First-principles data

DFT-r2SCAN predicts that molybdenum on the iron site (MoFe) (next to 7 Fe, 3 Ni and 4 P) in triclinic Fe2NiP [#1] (1 out of 16) has a substitution energy of 0.17 eV.
MACE-MPA-0 (machine-learned potential) predicts that Zn substituting for Pt in FePtCu2 [I-4m2] (1 in 8) has a substitution energy of 0.72 eV.
DFT-PBEsol gives calcium on the copper site (CaCu) in orthorhombic SrCu2O3 [#65] (1 out of 12) a substitution energy of -3.79 eV.
PBEsol+D3(BJ) predicts that Ba substituting for Cs in CsMg2Zn2As3 [P-4m2] (1 in 4) (remark: doubtful: it includes the strain energy of another functional's geometry) has a substitution energy of -0.48 eV.
SOGGA gives iridium on the cobalt site (IrCo) in orthorhombic Ru3CoRh2Al6 [#65] (1 out of 4) a substitution energy of -0.87 eV.
r²SCAN+SOC gives germanium on the carbon site (GeC) (site 3 of 3) in monoclinic Ti8C4O3 [#12] (1 out of 8) (remark: doubtful: it includes the strain energy of another functional's geometry) a substitution energy of 4.23 eV.
DFT-PBEsol gives phosphorus on the carbon site (P_C) in orthorhombic V3SiC [#63] (1 out of 6) a substitution energy of 1.64 eV.
DFT-r2SCAN gives manganese on the tantalum site (MnTa) in Ta2GaC MAX phase (1 out of 16) a substitution energy of 1.12 eV.
DFT-HSE06 gives gallium on the zinc site (GaZn) in tetragonal ordered Mg0.5Zn0.5Sc [#99] (1 out of 8) a substitution energy of -0.48 eV.
r²SCAN+SOC gives lead on the aluminum site (PbAl) in hexagonal LaAg3Al2 [#191] (1 out of 12) (remark: doubtful: it includes the strain energy of another functional's geometry) a substitution energy of 0.91 eV.
MACE-MPA-0 (machine-learned potential) predicts that cadmium on the indium site (CdIn) in monoclinic CuIn2Bi2 [#15] (1 out of 12) has a substitution energy of 0.03 eV.
DFT-PBEsol predicts that molybdenum on the bismuth site (MoBi) in kusachiite (Bi2CuO4) (1 out of 8) (remark: not the ground state) has a substitution energy of -0.84 eV.
DFT-HSE06 gives tin on the indium site (SnIn) in orthorhombic YScInN3 [#59] (1 out of 8) (remark: doubtful: it includes the strain energy of another functional's geometry) a substitution energy of 1.36 eV.
PET-OMat-S (machine-learned potential) predicts that titanium on the molybdenum site (TiMo) (site 3 of 3) in monoclinic Ta6WMo5 [#12] (1 out of 10) has a substitution energy of 0.38 eV.
rVV10 predicts that gallium on the niobium site (GaNb) (next to 3 S and 3 Se) in trigonal ordered NbSnS3.5Se0.5 [#156] (1 out of 6) has a substitution energy of 1.70 eV.
DFT-HSE06 gives P substituting for S (site 2 of 3) in Zn6S3Se2Te [Cm] (1 in 9) (remark: doubtful: it includes the strain energy of another functional's geometry) a substitution energy of 2.41 eV.